Calculated properties

orthorhombic Sr2Sn(001)/orthorhombic ZrGeTe4(010) heterointerface by r2SCAN+rVV10 with HSE06 band edges → valence band lineup (film measured from the substrate) -0.14 eV, conduction band lineup (film measured from the substrate) -0.25 eV
tetragonal CuGaTe2(103)/tetragonal CuInSe2(103) heterointerface, fit 2 by HSE06 (remark: not checked against measurements) → valence band lineup (film measured from the substrate) 0.47 eV, conduction band lineup (film measured from the substrate) 0.94 eV
tetragonal AlGaAs2(100) [zincblende (110)]/monoclinic In6S7(100) heterointerface by r2SCAN+rVV10 with HSE06 band edges → valence band lineup (film measured from the substrate) -0.61 eV, conduction band lineup (film measured from the substrate) 0.44 eV
cubic Li2Te(110)/cubic BN(110) heterointerface by r2SCAN+rVV10 with HSE06 band edges → valence band lineup (film measured from the substrate) 3.34 eV, conduction band lineup (film measured from the substrate) 0.47 eV